Calculated properties

At the DFT (r2SCAN) level, Ag6(BO4)(SO4) in I41/amd shows a number of 4d electrons per silver atom in filled states of 9.8, a normalized first moment of the occupied Ag 4d projected density of states about E<sub>F</sub> of -3.14 eV, a number of 2p electrons per boron atom in filled states of 1.0, a normalized first moment of the occupied B 2p projected density of states about E<sub>F</sub> of -5.99 eV, a number of 3p electrons per sulfur atom in filled states of 1.2 and a normalized first moment of the occupied S 3p projected density of states about E<sub>F</sub> of -8.14 eV.

At the DFT (r2SCAN) level, tetragonal La<sub>2</sub>MnP<sub>4</sub>Rh<sub>3</sub> in No. 115 shows a number of 4d electrons per rhodium atom in filled states of 8.3, a normalized first moment of the occupied Rh 4d projected density of states about E<sub>F</sub> of -3.15 eV, a number of 3p electrons per phosphorus atom in filled states of 3.6 and a normalized first moment of the occupied P 3p projected density of states about E<sub>F</sub> of -4.21 eV.

At the DFT (r2SCAN) level, triclinic Au<sub>4</sub>SbSi in No. 2 shows a number of 5d electrons per gold atom in filled states of 9.7, a normalized first moment of the occupied Au 5d projected density of states about E<sub>F</sub> of -4.85 eV, a number of 3p electrons per silicon atom in filled states of 3.1, a normalized first moment of the occupied Si 3p projected density of states about E<sub>F</sub> of -4.52 eV, a number of 5s electrons per antimony atom in filled states of 1.9 and a normalized first moment of the occupied Sb 5s projected density of states about E<sub>F</sub> of -9.14 eV.

At the DFT (r2SCAN) level, orthorhombic Ag<sub>5</sub>Pd<sub>3</sub> in No. 65 shows a number of 4d electrons per palladium atom in filled states of 9.5, a normalized first moment of the occupied Pd 4d projected density of states about E<sub>F</sub> of -1.95 eV, a number of 4d electrons per silver atom in filled states of 9.9 and a normalized first moment of the occupied Ag 4d projected density of states about E<sub>F</sub> of -4.42 eV.

According to DFT (r2SCAN), hexagonal CoTe in No. 194 has a number of 3d electrons per cobalt atom in filled states of 7.9, a normalized first moment of the occupied Co 3d projected density of states about E<sub>F</sub> of -2.06 eV, a number of 5s electrons per tellurium atom in filled states of 1.8, a normalized first moment of the occupied Te 5s projected density of states about E<sub>F</sub> of -12.31 eV, a number of 5p electrons per tellurium atom in filled states of 4.4 and a normalized first moment of the occupied Te 5p projected density of states about E<sub>F</sub> of -4.24 eV.

At the DFT (r2SCAN) level, NiCuSn2 in Pmma shows a number of 5p electrons per tin atom in filled states of 2.7 and a normalized first moment of the occupied Sn 5p projected density of states about E<sub>F</sub> of -3.45 eV.

At the DFT (r2SCAN) level, monoclinic O<sub>12</sub>TiTl<sub>2</sub>W<sub>3</sub> in No. 5 shows a number of 6s electrons per thallium atom in filled states of 1.9, an occupied Tl 6s band center relative to the valence band maximum of -2.29 eV, a number of 6p electrons per thallium atom in filled states of 0.4, an occupied Tl 6p band center relative to the valence band maximum of -2.27 eV, a number of 3d electrons per titanium atom in filled states of 1.9 and an occupied Ti 3d band center relative to the valence band maximum of -2.93 eV.

At the DFT (r2SCAN) level, hexagonal La<sub>3</sub>Sc<sub>2</sub>Sn<sub>3</sub> in No. 193 shows a number of 5d electrons per lanthanum atom in filled states of 2.2, a normalized first moment of the occupied La 5d projected density of states about E<sub>F</sub> of -1.62 eV, a number of 4f electrons per lanthanum atom in filled states of 0.1, a normalized first moment of the occupied La 4f projected density of states about E<sub>F</sub> of -1.27 eV, a number of 3d electrons per scandium atom in filled states of 1.7 and a normalized first moment of the occupied Sc 3d projected density of states about E<sub>F</sub> of -1.23 eV.

At the r2SCAN+rVV10 level, C11H12ClF3N2O2RuS in P-1 shows a number of 2p electrons per nitrogen atom in filled states of 3.7, an occupied N 2p band center relative to the valence band maximum of -4.53 eV, a number of 1s electrons per hydrogen atom in filled states of 0.7, an occupied H 1s band center relative to the valence band maximum of -6.03 eV, a number of 4d electrons per ruthenium atom in filled states of 6.6 and an occupied Ru 4d band center relative to the valence band maximum of -1.78 eV.

According to DFT (r2SCAN), triclinic Au<sub>2</sub>Cu<sub>8</sub>Ga in No. 2 has a number of 4p electrons per gallium atom in filled states of 2.9 and a normalized first moment of the occupied Ga 4p projected density of states about E<sub>F</sub> of -4.13 eV.

At the DFT (r2SCAN) level, Sc2CrRh5B2 in P4/mbm shows a number of 3d electrons per scandium atom in filled states of 1.7, a normalized first moment of the occupied Sc 3d projected density of states about E<sub>F</sub> of -2.76 eV, a number of 3d electrons per chromium atom in filled states of 4.8, a normalized first moment of the occupied Cr 3d projected density of states about E<sub>F</sub> of -1.85 eV, a number of 4d electrons per rhodium atom in filled states of 8.3 and a normalized first moment of the occupied Rh 4d projected density of states about E<sub>F</sub> of -3.18 eV.

According to DFT (r2SCAN), tetragonal O<sub>4</sub>SbY in No. 88 has a number of 4d electrons per yttrium atom in filled states of 1.1, an occupied Y 4d band center relative to the valence band maximum of -2.54 eV, a number of 5s electrons per antimony atom in filled states of 0.7, an occupied Sb 5s band center relative to the valence band maximum of -7.11 eV, a number of 5p electrons per antimony atom in filled states of 1.1 and an occupied Sb 5p band center relative to the valence band maximum of -3.90 eV.